monoclinic HfO2 in P21/c, Lu on Hf's site next to Sn on Hf's site, charge 0, spin 1/2, about C1 symmetry, nucleus: O with 3 Hf at 2.04 to 2.13 Å, 2.79 Å from the atom with the most spin | r²SCAN on HSE06 geometries (remark: in a test radical the isotropic part was over 25% off the all-electron value) | ¹⁷O A_iso: -4.18 MHz | ¹⁷O dipolar hyperfine coupling T (A∥ = a_iso + 2T): -4.61 MHz
α-alumina in R-3c, defect pair of a Cl substitutional on O and a Cl substitutional on O, charge +1, spin 1/2, about C1 symmetry, nucleus: O with 4 Al at 1.87 to 1.97 Å, 2.61 Å from the atom with the most spin | HSE (remark: this charge is never the stable one) | ¹⁷O A_iso: -122 MHz | ¹⁷O dipolar hyperfine coupling T (A∥ = a_iso + 2T): -12.0 MHz | eQV_zz/h at the ¹⁷O nucleus: 2.19 MHz | η: 0.54 | Voronoi spin population of the atom: 0.096 electrons | site-projected net spin of s character (PAW sphere): 0.013 electrons
monoclinic zirconia in P2_1/c, defect pair of a La substitutional on Zr and a Ti substitutional on Zr, charge -2, spin 1/2, about C1 symmetry, nucleus: O with 1 Ti at 1.92 Å, 1 Zr at 2.05 Å and 1 La at 2.27 Å, 1.92 Å from the atom with the most spin | HSE | ¹⁷O A_iso: 4.41 MHz | ¹⁷O dipolar hyperfine coupling T (A∥ = a_iso + 2T): -2.52 MHz | eQV_zz/h at the ¹⁷O nucleus: 2.12 MHz | η: 0.36 | Voronoi spin population of the atom: 0.011 electrons | site-projected net spin of s character (PAW sphere): -0.001 electrons
ordered Hf0.5Zr0.5O2 in Pc, defect pair of a Sc substitutional on Hf and an O vacancy, polar orthorhombic phase, Hf and Zr in alternate (001) planes, charge +2, spin 1/2, on the O site with 2 Hf and 1 Zr at a mean 2.11 Å, about C1 symmetry, nucleus: O with 1 Hf at 2.06 Å, 1 Sc at 2.10 Å and 1 Zr at 2.20 Å, 2.72 Å from the atom with the most spin | DD-PBE0 on HSE06 geometries | ¹⁷O A_iso: -3.89 MHz | ¹⁷O dipolar hyperfine coupling T (A∥ = a_iso + 2T): -4.72 MHz | Voronoi spin population of the atom: 0.025 electrons